Calculated properties

Within ωB97M-V/SMD//B3LYP-D4 with no outer waters, [RuO2(C6H6O7)(H2O)] dissolved in water (trigonal bipyramidal, triplet, ligand bound by 1 alcohol O and 1 carboxyl O, protonated at carboxyl O ×2; ligand, in any protonation state: citrate) is found to have a Wiberg bond order from Ru to the ligand's alcohol O of 0.68, a Wiberg bond order from Ru to the ligand's carboxyl O of 0.46, a Wiberg bond order from Ru to oxo of 1.49 and a Wiberg bond order from Ru to water of 0.28.